DFT results

When BaIrIn2 (001) (Cmcm) (film thickness 12.1 Å) is calculated with PBEsol, the surface energy γ is 0.90 J/m^2.

When MgLaPd (10-10) (P-62m) (film thickness 19.8 Å) is calculated with PBEsol, the surface energy γ is 1.09 J/m^2.

When pseudobrookite Sc2TiO5 (010) (film thickness 10.2 Å) is calculated with r²SCAN, the surface energy γ is 1.23 J/m^2.

We ran mBEEF on La2Pd6Sn (10-11) (P-3m1) (film thickness 3.9 Å) (remark: doubtful: it includes the strain energy of another functional's geometry) and found that its surface energy γ is 0.98 J/m^2.

When the (110) surface of BaAgAlH6 (F-43m) (10.8 Å film) is calculated with PBEsol, the surface energy γ is 0.35 J/m^2.

We ran r²SCAN+SOC on Ag3Al (100) (C2/m) (film thickness 8.0 Å) (remark: doubtful: it includes the strain energy of another functional's geometry) and found that its surface energy γ is 1.10 J/m^2.

When Y2SbTe (11-20) (R-3m) (film thickness 4.3 Å) is calculated with PET-OMat-S (machine-learned potential), the surface energy γ is 0.78 J/m^2.

We ran CHGNet 0.3.0 (machine-learned potential) on HfMnO4 (010) (P2/c) (film thickness 10.3 Å) (remark: not the ground state) and found that its surface energy γ is 0.80 J/m^2.

When Rh3In (100) (I4/mmm) (film thickness 7.9 Å) is calculated with rev-vdW-DF2 (remark: doubtful: it includes the strain energy of another functional's geometry), the surface energy γ is 2.05 J/m^2.

We ran HSE06 on UMoC2 (001) (Pnma) (film thickness 11.0 Å) (remark: doubtful: it includes the strain energy of another functional's geometry) and found that its surface energy γ is 3.27 J/m^2.

When PtAgBi6 (11-20) (R-3) (film thickness 10.5 Å) is calculated with PBEsol, the surface energy γ is 0.58 J/m^2.

We ran BLYP+D3(BJ) on CaAs2 (010) (P21/m) (film thickness 7.5 Å) (remark: doubtful: it includes the strain energy of another functional's geometry) and found that its surface energy γ is 1.11 J/m^2.

When Co3Pt4Cu (110) (P4/mmm) (film thickness 3.8 Å) is calculated with MACE-MPA-0 (machine-learned potential), the surface energy γ is 1.98 J/m^2.

When Sc5Bi (100) (Cmmm) (film thickness 6.7 Å) is calculated with LDA (remark: doubtful: it includes the strain energy of another functional's geometry), the surface energy γ is 1.30 J/m^2.

When CrB-type ZrSi (100) (film thickness 5.6 Å) is calculated with HSE06 (remark: doubtful: it includes the strain energy of another functional's geometry), the surface energy γ is 2.48 J/m^2.

We ran rev-vdW-DF2 on ScRu2Bi (110) (Fm-3m) (film thickness 9.1 Å) (remark: doubtful: it includes the strain energy of another functional's geometry) and found that its surface energy γ is 1.72 J/m^2.